Simulation summary

[N12] Ni₃Sn₂Pb in R32: DOS near EF (about ±0.4 eV) = 0.524 states/eV per atom
[r2SCAN+D3(BJ)-ATM] ordered ScAl₀.₅Ga₀.₅ in Amm2: DOS near EF (about ±0.4 eV) = 0.829 states/eV per atom
[rVV10] VSeCl in P2₁/m (remark: doubtful: the run may have ended in a false, metastable or unconverged electronic or spin state): DOS near EF (about ±0.4 eV) = 0.603 states/eV per atom, spin polarization near the Fermi level = -15.55 %, highest zone-center phonon frequency of the computed cell = 368.5 cm⁻¹, highest spin moment of any atom = 0.317 μ_B
[DFT-PBEsol] Sn5C in P-6m2: DOS near EF (about ±0.4 eV) = 0.367 states/eV per atom
[r2SCAN+SOC] TaVPt2 in P4/mmm: DOS near EF (about ±0.4 eV) = 0.673 states/eV per atom, alloy formation enthalpy from the P4/mmm parent compounds VPt and TaPt = -12.73 meV/atom
[DFT-PBEsol] Pd₅Sn₇ in I4mm: DOS near EF (about ±0.4 eV) = 0.387 states/eV per atom
[HISS] RuMoSi4C6 in P3m1: DOS near EF (about ±0.4 eV) = 0.119 states/eV per atom
[MS2] Hf3ZrSe5Te3 in P3m1: DOS near EF (about ±0.4 eV) = 0.223 states/eV per atom